Calculated properties

Crystal  Symmetry  System  Theory  Remark  Result  lab value
HfWO₅  #51  -  WC  -  K_0 209 GPa  -
Mo₃TaS₈  #187  -  DFT-PBEsol  doubtful  near-Fermi-level density of states (DOS, window half-width ≈ 0.4 eV) 0.173 states/eV per atom  -
Mg5Zn2O7  R-3m  +4.5% uniaxial strain along [11-20]  DFT-PBEsol  -  c-axis length 50.80 angstrom; theoretical density 4.457 g/cc; average nearest-neighbour interatomic distance 2.076 angstrom; minimum distance from Mg to its nearest neighbors 2.073 angstrom; longest Mg bond length in the first coordination shell 2.161 angstrom; avg. transverse strain ε_T -0.926 %  -
α-sodium disulfide  -  -  DFT-PBEsol  -  electron effective mass 0.35 m_e  -
Ba₂ZrNbO₆  #123  -  DFT-PBEsol  -  near-Fermi-level density of states (DOS, window half-width ≈ 0.2 eV) 0.203 states/eV per atom  -
Cd₂SnGeO₆  #146  in the unit cell of Zn₂SnGeO₆  hybrid DFT (HSE06)  -  computed minimum direct band gap 3.630 eV  -
Fe₅Ni₃  #65  -  DFT (r2SCAN)  -  near-Fermi-level density of states (DOS, window half-width ≈ 0.2 eV) 0.709 states/eV per atom; spin polarisation near the Fermi level -63.13 %; maximum local spin moment 2.693 Bohr magnetons  -
Ge5SnN8  Pm  +1% biaxial strain in the (100) plane  DFT-PBE  -  computed band-gap energy 1.20 eV  -
Ge₂Si  #44  at 2 GPa  hybrid DFT (HSE06)  -  computed band-gap energy 1.06 eV  -
B2 MnZn  Pm-3m  -3.6% biaxial strain in the (001) plane  DFT-PBE  -  near-Fermi-level density of states (DOS, window half-width ≈ 0.4 eV) 0.630 states/eV per atom; maximum local spin moment 3.358 Bohr magnetons; strain energy E_s -0.129 meV per atom; direction-averaged in-plane stress σ_ip (positive for tension) -0.034 GPa  unstrained Mn0.50Zn0.50 (alloy, β1, CsCl type, Pm-3m): ordered moment = 3.4 μB (for Mn, canted, total Mn moment, neutron diffraction)
Zn₂Mn₃O₅  #139  in the unit cell of Cd₂Mn₃O₅  DFT-PBEsol  -  magnetic moment 1.49 μB per atom  -
Ta4NiAl11  C222  +2% biaxial strain in the (001) plane  DFT (LDA)  -  longest Al bond length in the first coordination shell 2.937 angstrom; lattice strain perpendicular to the (001) planes -0.570 %  -
Ag₃Cu₃Sn₂  #25  (001) in-plane biaxial strain of -1%  DFT (r2SCAN)  -  cell length a 4.467 angstrom; b 5.830 angstrom; c-axis length 5.069 angstrom; theoretical density 9.456 g/cc; average nearest-neighbour interatomic distance 2.754 angstrom; minimum distance from Sn to its nearest neighbors 2.756 angstrom  -
Ti₂SiGe  #47  -  DFT-PBE  -  atomic volume 15.5 A^3/atom  -
W2SeTe3  P3m1  -  GW (G0W0 from PBE)  doubtful  computed band-gap energy 1.05 eV  -
IrRhCu₆  #187  at 4 GPa  DFT-PBEsol  -  near-Fermi-level density of states (DOS, window half-width ≈ 0.2 eV) 0.884 states/eV per atom  -